We ran binary-encounter-Bethe (BEB) theory on G0W0 levels//ωB97X-D3(BJ) on gaseous Ti(NMe2)(OH)2 (name: (dimethylamido)dihydroxotitanium) (remark: not checked against measurements) and found that its total electron-impact ionization cross section at 8 eV is 0.0756 Å², its total electron-impact ionization cross section at 10 eV is 0.477 Å², its total electron-impact ionization cross section at 12 eV is 1.08 Å², its total electron-impact ionization cross section at 15 eV is 2.87 Å², its total electron-impact ionization cross section at 20 eV is 6.49 Å² and its total electron-impact ionization cross section at 30 eV is 11.6 Å². We ran binary-encounter-Bethe (BEB) theory on G0W0 levels//ωB97X-D3(BJ) on gaseous Ir(NH2)2 (name: diamidoiridium) (remark: not checked against measurements) and found that its total electron-impact ionization cross section at 8 eV is 0.00384 Å², its total electron-impact ionization cross section at 10 eV is 0.649 Å², its total electron-impact ionization cross section at 12 eV is 1.89 Å², its total electron-impact ionization cross section at 15 eV is 3.82 Å², its total electron-impact ionization cross section at 20 eV is 6.69 Å² and its total electron-impact ionization cross section at 30 eV is 10.4 Å². When gaseous Ca(OH) (name: hydroxocalcium) is calculated with binary-encounter-Bethe (BEB) theory on G0W0 levels//ωB97X-D3(BJ) (remark: not checked against measurements), the total electron-impact ionization cross section at 8 eV is 1.48 Å², the total electron-impact ionization cross section at 10 eV is 2.42 Å², the total electron-impact ionization cross section at 12 eV is 3.34 Å², the total electron-impact ionization cross section at 15 eV is 4.39 Å², the total electron-impact ionization cross section at 20 eV is 5.59 Å² and the total electron-impact ionization cross section at 30 eV is 6.62 Å². We ran binary-encounter-Bethe (BEB) theory on G0W0 levels//ωB97X-D3(BJ) on gaseous Zr(NH2)(NMe2)2 (name: amidobis(dimethylamido)zirconium) (remark: not checked against measurements) and found that its total electron-impact ionization cross section at 8 eV is 0.812 Å², its total electron-impact ionization cross section at 10 eV is 2.04 Å², its total electron-impact ionization cross section at 12 eV is 3.60 Å², its total electron-impact ionization cross section at 15 eV is 6.39 Å², its total electron-impact ionization cross section at 20 eV is 12.0 Å² and its total electron-impact ionization cross section at 30 eV is 19.7 Å². We ran binary-encounter-Bethe (BEB) theory on G0W0 levels//ωB97X-D3(BJ) on gaseous Te(SiMe3) (name: (trimethylsilyl)tellurium) (remark: not checked against measurements) and found that its total electron-impact ionization cross section at 8 eV is 0.0164 Å², its total electron-impact ionization cross section at 10 eV is 0.846 Å², its total electron-impact ionization cross section at 12 eV is 2.30 Å², its total electron-impact ionization cross section at 15 eV is 4.78 Å², its total electron-impact ionization cross section at 20 eV is 9.44 Å² and its total electron-impact ionization cross section at 30 eV is 15.3 Å². We ran binary-encounter-Bethe (BEB) theory on G0W0 levels//ωB97X-D3(BJ) on gaseous HfCl2(NEt2) (name: dichloro(diethylamido)hafnium) (remark: not checked against measurements) and found that its total electron-impact ionization cross section at 8 eV is 0.192 Å², its total electron-impact ionization cross section at 10 eV is 0.676 Å², its total electron-impact ionization cross section at 12 eV is 1.41 Å², its total electron-impact ionization cross section at 15 eV is 4.52 Å², its total electron-impact ionization cross section at 20 eV is 10.4 Å² and its total electron-impact ionization cross section at 30 eV is 18.5 Å². We ran binary-encounter-Bethe (BEB) theory on G0W0 levels//ωB97X-D3(BJ) on gaseous MnCl(CO)2 (name: dicarbonylchloromanganese) (remark: not checked against measurements) and found that its total electron-impact ionization cross section at 8 eV is 0.0675 Å², its total electron-impact ionization cross section at 10 eV is 0.270 Å², its total electron-impact ionization cross section at 12 eV is 0.879 Å², its total electron-impact ionization cross section at 15 eV is 2.22 Å², its total electron-impact ionization cross section at 20 eV is 4.61 Å² and its total electron-impact ionization cross section at 30 eV is 8.56 Å². We ran binary-encounter-Bethe (BEB) theory on G0W0 levels//ωB97X-D3(BJ) on gaseous Ni(CO)(N2) (name: carbonyl(dinitrogen)nickel) (remark: not checked against measurements) and found that its total electron-impact ionization cross section at 8 eV is 0.132 Å², its total electron-impact ionization cross section at 10 eV is 0.743 Å², its total electron-impact ionization cross section at 12 eV is 1.32 Å², its total electron-impact ionization cross section at 15 eV is 2.05 Å², its total electron-impact ionization cross section at 20 eV is 3.70 Å² and its total electron-impact ionization cross section at 30 eV is 6.66 Å². We ran binary-encounter-Bethe (BEB) theory on G0W0 levels//ωB97X-D3(BJ) on gaseous Mo(NtBu)(NH2) (name: amido(tert-butylimido)molybdenum) (remark: not checked against measurements) and found that its total electron-impact ionization cross section at 8 eV is 0.0989 Å², its total electron-impact ionization cross section at 10 eV is 0.901 Å², its total electron-impact ionization cross section at 12 eV is 2.22 Å², its total electron-impact ionization cross section at 15 eV is 5.00 Å², its total electron-impact ionization cross section at 20 eV is 10.2 Å² and its total electron-impact ionization cross section at 30 eV is 17.2 Å². When gaseous SiH2(NMe3) (name: dihydrido(trimethylamine)silicon) is calculated with binary-encounter-Bethe (BEB) theory on G0W0 levels//ωB97X-D3(BJ) (remark: not checked against measurements), the total electron-impact ionization cross section at 8 eV is 0.315 Å², the total electron-impact ionization cross section at 10 eV is 1.22 Å², the total electron-impact ionization cross section at 12 eV is 2.25 Å², the total electron-impact ionization cross section at 15 eV is 3.96 Å², the total electron-impact ionization cross section at 20 eV is 7.58 Å² and the total electron-impact ionization cross section at 30 eV is 12.6 Å². We ran binary-encounter-Bethe (BEB) theory on G0W0 levels//ωB97X-D3(BJ) on gaseous TaCl2(NMe2) (name: dichloro(dimethylamido)tantalum) (remark: not checked against measurements; a ground state's spin is unsure; spin-contaminated) and found that its total electron-impact ionization cross section at 8 eV is 0.600 Å², its total electron-impact ionization cross section at 10 eV is 1.35 Å², its total electron-impact ionization cross section at 12 eV is 2.20 Å², its total electron-impact ionization cross section at 15 eV is 4.77 Å², its total electron-impact ionization cross section at 20 eV is 9.48 Å² and its total electron-impact ionization cross section at 30 eV is 15.7 Å². We ran binary-encounter-Bethe (BEB) theory on G0W0 levels//ωB97X-D3(BJ) on gaseous Mg(tBu)2 (name: bis(tert-butyl)magnesium) (remark: not checked against measurements) and found that its total electron-impact ionization cross section at 8 eV is 0.115 Å², its total electron-impact ionization cross section at 10 eV is 0.899 Å², its total electron-impact ionization cross section at 12 eV is 2.02 Å², its total electron-impact ionization cross section at 15 eV is 5.08 Å², its total electron-impact ionization cross section at 20 eV is 11.7 Å² and its total electron-impact ionization cross section at 30 eV is 20.6 Å².